CaV2As2 (P-3m1), (11-20) facet, slab thickness = 7.9 Å by PET-OMat-S (machine-learned potential) => surface energy 1.04 J m-2
AlH3 (Pnnm), (010) surface, 7.3 Å film by revPBE+D3(BJ) (remark: doubtful: the cells may differ in a second way, such as a distortion that only some of them made, so their differences needn't come from the stated change) => surface energy 0.47 J m-2
TiNbAlC (P-3m1), (10-10) facet, slab thickness = 10.6 Å by PET-OMat-S (machine-learned potential) => surface energy 2.55 J m-2
Cd3SSeTe (P3m1), (11-20) facet, slab thickness = 4.3 Å by PET-OMat-S+D3(BJ) (machine-learned potential) => surface energy 0.35 J m-2